Simulation summary

We ran r2SCAN+rVV10 on RbSmO2 (10-14) (R-3m) grown on YNiSb (110) (F-43m) and found that its work of separation is 0.928 J/m², its shortest distance across is 1.97 Å and its interface dipole is -2.62 eV.
When Fm-3m BaO(100) on Pm-3m CsBr(100) is calculated with r2SCAN+rVV10, the work of separation is 0.170 J/m², the shortest distance across is 3.64 Å and the interface dipole is 0.341 eV.